DFT results

Compound	Space group	Functional	Incompressibility [GPa]
Al1 Au1 Te2	I$\bar{4}$2d	GGA-PBEsol	57
Ag3 Cu4	I4/mmm	GGA-PBEsol	140
Ca3 In2 Mg2	Immm	GGA-PBEsol	33
As1 In4 P1 Sb2	Amm2	PET-OMat-S (machine-learned potential)	42
Cr1 Hf7 N4 Zn4	Cm	MACE-MPA-0 (machine-learned potential)	126
Bi8 Pd1 Rh2 Zn1	I4/mmm	r²SCAN	78
Ca3 N3 Ta1	Cmcm	PET-MAD-S 1.6 (machine-learned potential)	83
C1 Ge3 Si1	Cm	MACE-MPA-0 (machine-learned potential)	105
Bi1 In1 S3	Pnma	PET-MAD-S 1.6 (machine-learned potential)	34
Cd1 Ge2 Na6	C2/m	GGA-PBEsol	17
cubic strontium stannate	-	rigid-ion Morse (force field)	155
Al1 Ba2 Zn7	P$\bar{4}$m2	PET-MAD-S 1.6 (machine-learned potential)	43
In1 Sc2 Zr1	I4/mmm	MACE-MPA-0 (machine-learned potential)	63
Cd2 Ra1 Sb2	P$\bar{3}$m1	GGA-PBEsol	41
Co1 Fe5 Ti7	Cm	SevenNet-0 (machine-learned potential)	121
ordered W$_{0.25}$Mo$_{0.75}$Ru	P$\bar{6}$m2	PET-OMAD-S (machine-learned potential)	310
As2 S1 Sc6 Se1	Pm	PET-MAD-S 1.6 (machine-learned potential)	75
O3 Pt1 Sr1	R$\bar{3}$	GGA-PBEsol	133
Cr3 Nb2 Ta2	P3m1	PET-OMat-S (machine-learned potential)	215
Nb2 O6 Y1	C2/m	GGA-PBEsol	134
Al3Ga3S6Te2Se	Cm	PET-OMat-S (machine-learned potential)	30
Br1 Cs1 I1	Cm	r²SCAN	8
Co1 Pt3 Si8 Ti2 W2	C2/m	PET-OMat-S (machine-learned potential)	166
Au1 Cu1 In1 Pt1	I$\bar{4}$m2	PET-OMat-S (machine-learned potential)	141